Simulation summary

adsorbed CH3I on the Si-terminated (011) surface of MnP-type RhSi (axis convention b < a < c) was studied in rev-vdW-DF2, where its shortest bond from adsorbate I to surface Rh equals 2.83 Å, its C-H bond length within the adsorbate equals 1.09 Å and its C-I bond length within the adsorbate equals 2.19 Å.